Calculated properties

- Zn3O4 (Fd-3m): PBEsol (remark: doubtful) D$_{calc}$ 5.817 g cm⁻³, avg. NN distance r$_{NN}$ 1.968 Å
- TiSn$_{2}$Se$_{6}$, isolated sheet, +1.5% uniaxial strain along the shortest lattice vector: PBE lateral strain ε$_{lat}$ (in-plane) -0.967 %
- Cd$_{2}$MgZnS$_{4}$ (P222$_{1}$): PBEsol CBM effective mass 0.17 m₀
- Mg4Zn4S5Se3 (R3m), -3% biaxial strain in the (0001) plane, other dimensions held: PBEsol harmonic average of the effective mass of holes over crystal directions 0.503 m₀, strain energy 19.38 meV/atom, mean in-plane stress (negative in compression) -4.853 GPa
- HgPbSTe (R3m): PET-OMat-S (machine-learned potential) formation enthalpy -0.15 eV per atom
- GeSiO$_{4}$ (C2), +0.75% uniaxial deformation along [100]: PBEsol CBM effective mass 0.59 m₀
- TiZrTaSe$_{6}$, isolated sheet, at the lattice parameters of HfZrTaSe$_{6}$: PBE avg. NN distance r$_{NN}$ 2.620 Å, thickness d from the bottommost to the topmost atom 3.147 Å, ⟨d⟩ from the Ti site to its 6 NNs 2.609 Å
- CsRbCl2 (P4/mmm), +1% biaxial strain in the (001) plane: PBE (remark: without LO-TO splitting) maximum zone-center phonon frequency (no LO-TO splitting) 140 cm-1
- HfNiGe$_{2}$ (Pmn2$_{1}$): SevenNet-0 (machine-learned potential) (remark: without LO-TO splitting) maximum zone-center phonon frequency (no LO-TO splitting) 276 cm-1
- SnSiO$_{4}$ (Pc): PBEsol bulk modulus B 35 GPa
- Pt$_{2}$NCl (P$\bar{4}$m2): PBEsol volume 15.0 Å³ per atom
- Hf$_{2}$Pb$_{3}$C$_{3}$Sn$_{2}$ (R3m): PBE electronic density of states near the Fermi level (within about 0.2 eV) 0.525 states/eV per atom
- Sr$_{2}$H$_{3}$I (P$\bar{3}$m1), -2% uniaxial deformation along [1$\bar{1}$00]: HSE06@PBE calculated min. direct gap 3.624 eV
- Al$_{4}$P$_{3}$As (Amm2), at the lattice parameters of Al$_{4}$P$_{3}$Sb: WC harmonic average of the effective mass of holes over crystal directions 0.270 m₀
- Sr$_{2}$RhO$_{4}$ (I4/mmm), at 5 gigapascals: PET-OMat-S (machine-learned potential) volume 13.5 Å³ per atom
- FeZnTe$_{2}$ (R3m): PBEsol (remark: not the ground state) D$_{calc}$ 5.838 g cm⁻³, avg. NN distance r$_{NN}$ 2.573 Å, cell parameter a 4.219 Å, c lattice constant 20.84 Å, ⟨d⟩ from the Fe site to its 4 NNs 2.561 Å
- NbZr$_{2}$TiSi$_{4}$ (Pm): rVV10 (remark: doubtful: it includes the strain energy of another functional's geometry) formation enthalpy -0.69 eV per atom
- In$_{3}$GaTe$_{2}$Se$_{2}$ (P3m1): LDA (remark: doubtful: it includes the strain energy of another functional's geometry) formation enthalpy -0.34 eV per atom
- K2TaVO6 (P4/mmm): PBE formation enthalpy -2.35 eV per atom
- CaGa$_{2}$As$_{2}$ (P2$_{1}$/c), at the lattice parameters of BaGa$_{2}$As$_{2}$: PBE+D3(BJ) calculated E$_{gap}$ 0.77 eV
- MgCd2SSe2 (Imm2), -2.4% biaxial strain in the (001) plane: LDA calculated E$_{gap}$ 1.01 eV
- NbMo (Cmmm), (100) in-plane biaxial strain of +1.5%: PBEsol electronic density of states near the Fermi level (within about 0.2 eV) 0.650 states/eV per atom, mean Fermi velocity ⟨v$_{F}$⟩ 7.427 10⁵ m/s, strain energy 9.074 meV/atom, mean in-plane stress (negative in compression) 6.155 GPa
- Ta$_{5}$VC$_{2}$N$_{4}$ (Cm): PET-OMat-S (machine-learned potential) formation enthalpy -0.88 eV per atom
- NiAs-type BaO: PBE volume 20.9 Å³ per atom
- Ti$_{2}$NbAlC$_{2}$ (P3m1), at 3 gigapascals: PBE volume 12.8 Å³ per atom
- Sr$_{2}$ZrMnO$_{6}$ (P4/mmm): optB86b-vdW+U (remark: not the ground state) net magnetization 0.31 μB/atom
- GeSb$_{2}$Se$_{2}$Te$_{2}$, isolated sheet, +1.5% uniaxial strain along the shortest lattice vector: LDA calculated E$_{gap}$ 0.22 eV
- ScInO$_{3}$ (R$\bar{3}$c): SevenNet-l3i5 (machine-learned potential) lowest q = 0 optical phonon frequency ν$_{opt}$ (minus sign if imaginary) -160.5 cm-1
- Mg$_{2}$CdZnO$_{4}$ (P4/mmm): PW91 lowest q = 0 optical phonon frequency ν$_{opt}$ (minus sign if imaginary) 108.3 cm-1
- orthorhombic SnF$_{2}$: HSE06@PBE calculated E$_{gap}$ 4.25 eV
- Pb2TiSnO6 (P4/mmm), at 5 GPa: PBEsol harmonic average of the effective mass of holes over crystal directions 0.449 m₀
- Y$_{2}$Sc$_{2}$GaN$_{5}$ (R3m), (0001) in-plane biaxial strain of -2%: PBEsol calculated min. direct gap 0.957 eV